{"formula": "amorphous InGaZnO4", "case": "O atom (bonded to 2 In and 1 Ga; to 2 In, 1 Ga and 1 Zn without the defect; 3.62 Å from the defect) at interstitial H (charge +1; as a hydroxyl; nearest metals Ga at 2.4 Å, In at 2.6 Å, Ga at 2.8 Å, Ga at 2.9 Å and Zn at 3.0 Å)", "xc": "r²SCAN", "remark": "such values missed their lab check; a learned potential made the glass; includes a lasting rearrangement of the glass", "quadrupole coupling C_Q of ¹⁷O [MHz]": 4.92, "field-gradient asymmetry η": 0.32}